formula  case  functional  remark  smallest distance between an oxygen atom and any silicon atom [Å]  Bader partial charge on the O solute [e]  V_Vor of solute O [Å^3]
O at an interstitial site of the asymmetric 104° (2 -3 5)/(-1 0 -1) grain boundary in NiSi with the MnP structure  site ranked 19 of 156 from the most stable by a learned potential, 0.79 solute atoms per nm²  r2SCAN  may depend on the cell's size  1.68  -1.61  10.2